SiO2 (P41212) (α-cristobalite structure, in shear on (010) along [100], other stresses relaxed) was studied in r²SCAN (remark: past the first instability in r2SCAN), where its strain energy at 56% shear strain equals 389.7 meV atom⁻¹.
NiSi (Pnma) (MnP-type structure, axes b < a < c, in hydrostatic tension) was studied in r²SCAN (remark: past the first instability in r2SCAN), where its E_strain at 8% mean linear strain equals 287.3 meV atom⁻¹, its E_strain at 10% mean linear strain equals 416.2 meV atom⁻¹ and its E_strain at 12% mean linear strain equals 532.6 meV atom⁻¹.
Within r²SCAN, an ordered alloy formed by replacing 1 out of every 16 W atoms with Ta in W (Im-3m) (neutral W15Ta cell of symmetry Pm-3m, in tension along [100], other stresses relaxed) is found to have a stored elastic energy at 1% elongation of 2.2 meV atom⁻¹, a stored elastic energy at 2.5% elongation of 13.4 meV atom⁻¹, a stored elastic energy at 5% elongation of 49.5 meV atom⁻¹, a stored elastic energy at 7.5% elongation of 102.0 meV atom⁻¹, a stored elastic energy at 10% elongation of 166.8 meV atom⁻¹ and a stored elastic energy at 12.5% elongation of 237.9 meV atom⁻¹.
PdSi (Pnma) (MnP-type structure, axes b < a < c, in shear on (101) along [010], other stresses relaxed) was studied in r²SCAN, where its strain energy at 15.8% shear strain equals 88.7 meV atom⁻¹ and its strain energy at 17.5% shear strain equals 102.3 meV atom⁻¹.